| compound | space group | case | functional | V/N [Å3/atom] |
|---|---|---|---|---|
| Hf2SnSiO8 | Cmm2 | -1.5% biaxial strain in the (010) plane | MACE-MPA-0 (machine-learned potential) | 11.1 |
| SnGe5Si2 | P3m1 | - | r2SCAN | 23.5 |